First-principles data

Within r2SCAN+rVV10, C₄H₇NO₄ (space group P2₁, No. 4) is found to have a mean vibrational wavenumber of the C sublattice of 924 cm⁻¹, a mean vibrational wavenumber of the H sublattice of 1726 cm⁻¹, a mean vibrational wavenumber of the O sublattice of 487 cm⁻¹ and a mean vibrational wavenumber of the N sublattice of 736 cm⁻¹.

C₇H₁₀O₅ (space group P1, No. 1) was studied in r2SCAN+rVV10, where its mean vibrational wavenumber of the C sublattice equals 890 cm⁻¹, its mean vibrational wavenumber of the H sublattice equals 1725 cm⁻¹ and its mean vibrational wavenumber of the O sublattice equals 515 cm⁻¹.

K₂C₂O₄·H₂O (space group C2/c, No. 15) was studied in DFT (r2SCAN), where its mean vibrational wavenumber of the K sublattice equals 126 cm⁻¹, its mean vibrational wavenumber of the H sublattice equals 1704 cm⁻¹, its mean vibrational wavenumber of the C sublattice equals 952 cm⁻¹ and its mean vibrational wavenumber of the O sublattice equals 446 cm⁻¹.

Al₄B₂CoO₁₀ (space group P2₁/c, No. 14) was studied in r2SCAN+U, where its mean vibrational wavenumber of the Co sublattice equals 241 cm⁻¹, its mean vibrational wavenumber of the Al sublattice equals 423 cm⁻¹, its mean vibrational wavenumber of the B sublattice equals 837 cm⁻¹ and its mean vibrational wavenumber of the O sublattice equals 558 cm⁻¹.